Calculated properties

[PBEsol] zirconium digermanide (ZrGe2) [No. 180]: density of states within about 0.2 eV of the Fermi energy = 0.420 states/eV per atom
[rev-vdW-DF2] Ta2ZnAl [No. 38]: density of states within about 0.2 eV of the Fermi energy = 0.473 states/eV per atom, average v_F = 3.866 10⁵ m/s
[PBEsol] Pd2CuSn [No. 139], -4.5% equibiaxial strain in (010): density of states within about 0.2 eV of the Fermi energy = 0.325 states/eV per atom, average v_F = 9.354 10⁵ m/s, energy relative to the unstrained structure = 27.69 meV atom⁻¹, average of the two in-plane principal stresses (tension taken as positive) = -6.377 GPa
[HSE12] Mo2VRh [No. 123]: density of states within about 0.2 eV of the Fermi energy = 0.668 states/eV per atom, average v_F = 4.257 10⁵ m/s
[LDA (VWN)] TaHfSi2P2 [P4mm], on the lattice of TaNbSi2P2: density of states within about 0.2 eV of the Fermi energy = 0.202 states/eV per atom
[PBEsol] Y2InAl [Amm2], on the lattice of Y2InSn: density of states within about 0.2 eV of the Fermi energy = 0.942 states/eV per atom, polarization-averaged intraband plasma energy = 3.106 eV, ρ × λ (directional average) = 17.22 10⁻¹⁶ Ω m²
[rev-vdW-DF2] Ta2Mo3 [Fmmm]: density of states within about 0.2 eV of the Fermi energy = 0.574 states/eV per atom
[LDA (VWN)] BaLa2InN [No. 123]: density of states within about 0.2 eV of the Fermi energy = 0.797 states/eV per atom
[SCAN] TiNbMn4 [No. 216] (remark: doubtful): density of states within about 0.2 eV of the Fermi energy = 0.630 states/eV per atom, near-E_F spin polarization = 37.77 %, largest atomic spin magnetic moment = 1.859 μB
[r2SCAN] NbMoSi2 [No. 44], in the NbMoAs2 lattice: density of states within about 0.2 eV of the Fermi energy = 0.628 states/eV per atom, average v_F = 3.139 10⁵ m/s, polarization-averaged intraband plasma energy = 3.486 eV, ρ × λ (directional average) = 15.68 10⁻¹⁶ Ω m²
[LDA (VWN)] RuCu2Al [No. 216]: density of states within about 0.2 eV of the Fermi energy = 0.380 states/eV per atom, average v_F = 4.976 10⁵ m/s
[BLYP] La3CuGe3 [Imm2], -1% biaxial strain in the (001) plane: density of states within about 0.2 eV of the Fermi energy = 0.801 states/eV per atom
[PBEsol] HfW2ZrSi4 [Pm]: density of states within about 0.2 eV of the Fermi energy = 0.274 states/eV per atom, polycrystalline shear modulus in the Voigt-Reuss-Hill approximation = 108.6 GPa, Young's modulus E in the Hill approximation = 273.7 GPa, polycrystalline Poisson's ratio ν (Hill average) = 0.260, longitudinal wave speed c_L in a polycrystal = 5.774 km/s, polycrystalline transverse sound velocity = 3.288 km/s
[HSE06] HfZr3CN3 [No. 156]: density of states within about 0.2 eV of the Fermi energy = 0.221 states/eV per atom
[LDA] D022 VNi3 [I4/mmm] (remark: doubtful: the average over energy may be far from the value at the Fermi level itself, and can even change the other way): density of states within about 0.2 eV of the Fermi energy = 0.672 states/eV per atom
[r²SCAN+SOC] AuPdSn [No. 129], in the AuInSn lattice (remark: doubtful: a control may not isolate what it is meant to, or may not be quite as described): density of states within about 0.2 eV of the Fermi energy = 0.593 states/eV per atom